1. Ti$_{5}$Ge$_{3}$ [P6$_{3}$/mcm]: r2SCAN, for the best-conducting or the mean polarisation (remark: above a zero of ε1 at 0.97 eV that is too damped to count) energy of the lowest plasmon for the best-conducting or the mean polarisation 18.46 eV